Within TASK, a Si dangling bond (backed by two O and one Si) with B in place of the Si near the interface of SiO2 on Si(111) (d_int = 1.4 Å (in a-SiO2, from interface #1)) (remark: one site in one model; shallow levels aren't counted) is found to have a defect charge stable across the Si bandgap of 0.00 e.